Q: What does MS1 give for the (110) surface of La4HfAs5 (I4) (13.3 Å film) (remark: doubtful: it includes the strain energy of another functional's geometry)?
A: The surface energy per unit area is 0.89 J/m2.

Task: estimate the LDA result for the (010) surface of Rh5Si3 (Pbam) (10.1 Å film) (remark: doubtful: it includes the strain energy of another functional's geometry).
Answer: surface energy per unit area 2.61 J/m2

Task: estimate the MACE-MPA-0 (machine-learned potential) result for the (1 1 0) PtAg5 surface (P4/mmm) (thickness t = 8.0 Å).
Answer: surface energy per unit area 0.95 J/m2

Task: estimate the EAM (force field) result for the (10-11) W6Ni7 surface (R-3m) (thickness t = 4.0 Å).
Answer: surface energy per unit area 2.70 J/m2